Calculated properties

When an extra Na atom in OSG (SiCOH) in which one quarter of the bridges are CH2 (charge state 0, averaged over cells) is calculated with r²SCAN (remark: the glass is a bond-switching model; charge or spin leaves the guest in some cells), the QTAIM charge of Na at the start of migration is 0.60 e, the total magnetisation at the starting point of the migration path is 1 μ_B, the closest-atom distance from Na at the starting site for migration is 2.47 Å and the deformation energy of the glass, initial site of the hop is 0.17 eV. When interstitial Na at the double Shockley stacking fault (6,2) on (0001) in carborundum (P6_3mc, hexagonal) (4H polytype, Zhdanov symbol read towards the Si-terminated face, charge state q = +1) is calculated with r2SCAN (VASP), the net Bader charge on Na at the most stable site in or next to the fault is 0.7 e, the distance from Na to its nearest C neighbor at the most energetically favorable site within or next to the fault is 1.986 Å, the Q_Bader(Na), far from the fault is 0.7 e and the minimum Na–C distance far from the fault plane is 2.087 Å. We ran r²SCAN on an extra Na atom in amorphous InGaZnO4 (charge +1, mean over cells' lowest sites) (remark: a learned potential made the glass) and found that its Bader charge on the Na atom is 0.88 e and its total spin moment M_tot is 0 μ_B. When an excess Na atom in non-crystalline ZnSnO3 (charge state +1, averaged over cells) is calculated with r²SCAN (remark: a learned potential made the glass), the atoms-in-molecules charge of Na at the migration TS is 0.85 e, the total spin magnetic moment at the top of the migration barrier is 0 μ_B, the nearest-neighbor distance of Na at the transition state of migration is 2.09 Å and the network deformation energy of the glass in the activated state of the diffusion hop is 1.81 eV. When an extra Na atom in amorphous CaMgSi2O6 (charge 0, mean over cells) is calculated with r²SCAN (remark: a learned potential made the glass; charge or spin leaves the guest in some cells), the QTAIM charge of Na at the start of migration is 0.88 e, the total magnetisation at the starting point of the migration path is 1 μ_B, the closest-atom distance from Na at the starting site for migration is 2.25 Å and the deformation energy of the glass, initial site of the hop is 2.65 eV. When one Na atom on substrate-free monolayer 1H-WSe2 with a W-centred vacancy complex that includes all six Se neighbours, three from each face (adsorbed state, relaxed) is calculated with r2SCAN+rVV10, the Bader charge on the Na atom is 0.85 e, the Hirshfeld atomic spin moment, Na is 0.00 μ_B, the total spin moment M_tot is 1 μ_B, the nearest-neighbour Na–Se distance is 3.26 Å and the nearest-neighbour Na–W distance is 3.56 Å. We ran r2SCAN+rVV10 on one Na adatom on unsupported graphene with a four-atom hole (a C and its three first neighbours) whose 6 dangling bonds are each passivated by one H (adsorbed state, relaxed) and found that its Bader charge on the Na atom is 0.91 e, its Hirshfeld atomic spin moment, Na is 0.00 μ_B, its total spin moment M_tot is 1 μ_B and its nearest-neighbour Na–C distance is 2.52 Å. We ran r²SCAN on an extra Na atom in amorphous Y2Si2O7 (charge +1, mean over cells) (remark: a learned potential made the glass) and found that its atoms-in-molecules charge of Na at the migration TS is 0.87 e, its total spin magnetic moment at the top of the migration barrier is 0 μ_B, its nearest-neighbor distance of Na at the transition state of migration is 2.07 Å and its network deformation energy of the glass in the activated state of the diffusion hop is 1.94 eV.